When CH3C(CH)O on the Al/Ru-terminated (110) surface of RuAl is calculated with rev-vdW-DF2, the d_C–O of the adsorbed species is 1.36 Å.